Computed values

Within r²SCAN, ScCr2B6 in No. 71 is found to have a Sc 3d orbital occupancy per atom of 1.7, a centroid of the occupied Sc 3d PDOS (E_F = 0) of -2.97 eV, a Cr 3d orbital occupancy per atom of 5.1, a centroid of the occupied Cr 3d PDOS (E_F = 0) of -3.04 eV, a B 2p orbital occupancy per atom of 2.5 and a centroid of the occupied B 2p PDOS (E_F = 0) of -5.28 eV.
CrTaO5 in No. 62 was studied in r²SCAN+U, where its Cr 3d orbital occupancy per atom equals 3.9, its centroid of the occupied Cr 3d PDOS (E_F = 0) equals -5.04 eV, its Ta 5d orbital occupancy per atom equals 2.3, its centroid of the occupied Ta 5d PDOS (E_F = 0) equals -5.40 eV, its O 2p orbital occupancy per atom equals 4.8 and its centroid of the occupied O 2p PDOS (E_F = 0) equals -4.18 eV.
Within r²SCAN, Ba4GaSn in No. 2 is found to have a modulus of rigidity (G) of 9.2 GPa, an E-modulus of 23.3 GPa, a Poisson ratio of 0.27, a D_calc of 4.51 g/cm³, a bulk modulus B of 16.0 GPa and an elastic anisotropy (universal index) of 0.96.
TiSn7O16 in Immm was studied in r²SCAN, where its electron effective mass m_n* (density of states) equals 0.28 m₀, its N_c at 300 K equals 3.7e+18 cm^-3, its spacing of the two lowest CBs equals 0.54 eV, its hole effective mass equals 1.6 m₀, its density-of-states mass m_d* for holes equals 1.6 m₀ and its effective density of states for holes at T = 300 K equals 5e+19 cm^-3.
Within r²SCAN, Pt8Ga2Si in No. 12 is found to have a real part of the dielectric constant at a wavelength of 633 nm of -2.5 and an imaginary part of the dielectric constant at a wavelength of 633 nm of 23.
Within r²SCAN, NiRh2Se2 in Ibam is found to have a formation energy of -0.3 eV atom⁻¹.
CsTlPb in No. 8 was studied in r²SCAN, where its average Bader charge of Cs equals 0.70 e, its average Bader charge of Tl equals -0.29 e and its average Bader charge of Pb equals -0.41 e.
Within r²SCAN, La6Pt3Te in P21/m is found to have an average Bader charge of La of 1.30 e, an average Bader charge of Pt of -2.12 e and an average Bader charge of Te of -1.42 e.
Within r²SCAN, NaYbP2S6 in No. 2 is found to have a bulk modulus K of 26 GPa.
Ba2CaGa2As4 in No. 12 was studied in r²SCAN+rVV10 shifted to the HSE06 gap, where its calculated optical absorption onset relative to E_g equals 0.09 eV, its direct absorption onset at α = 10 μm⁻¹ equals 1.97 eV, its direct absorption coefficient at 589 nm equals 11 per μm and its maximum theoretical PV efficiency for a 0.5-micrometer-thick absorber (direct absorption only) equals 13.5 %.
HfTiAgAu in No. 99 was studied in r²SCAN, where its Hf 5d orbital occupancy per atom equals 3.2, its centroid of the occupied Hf 5d PDOS (E_F = 0) equals -2.10 eV, its Ti 3d orbital occupancy per atom equals 2.9, its centroid of the occupied Ti 3d PDOS (E_F = 0) equals -1.25 eV, its Ag 4d orbital occupancy per atom equals 9.7 and its centroid of the occupied Ag 4d PDOS (E_F = 0) equals -5.28 eV.
Mg3PdZn2 in No. 65 was studied in r²SCAN, where its reflectivity (450 nm) equals 80 %, its reflectivity (550 nm) equals 82 %, its reflectivity (633 nm) equals 82 % and its reflectivity (650 nm) equals 82 %.
LiEu4Ti3O12 in No. 2 was studied in r²SCAN, where its intraband plasma frequency equals 0.40 eV, its RMS Fermi velocity equals 0.28 ×10⁵ m/s, its ρ_0λ product equals 93.9 ×10⁻¹⁶ Ω m², its lowest plasma frequency ω_p equals 0.31 eV, its ω_p,max equals 0.48 eV and its ρλ product along the best axis equals 69.8 ×10⁻¹⁶ Ω m².
Within r²SCAN, SrMg9Ga2 in No. 141 is found to have a density of states at the Fermi level of 0.47 per eV per atom.
Zr2RhIr in No. 63 was studied in r²SCAN, where its Bader volume averaged over Zr sites equals 13.2 Å3, its Bader volume averaged over Rh sites equals 21.1 Å3 and its Bader volume averaged over Ir sites equals 25.5 Å3.
Sc2Cu2Si3 in No. 63 was studied in r²SCAN, where its elastic tensor component C11 equals 219 GPa, its elastic tensor component C12 equals 59.0 GPa, its elastic tensor component C13 equals 79.2 GPa, its elastic tensor component C22 equals 254 GPa, its elastic tensor component C23 equals 74.8 GPa and its elastic tensor component C33 equals 226 GPa.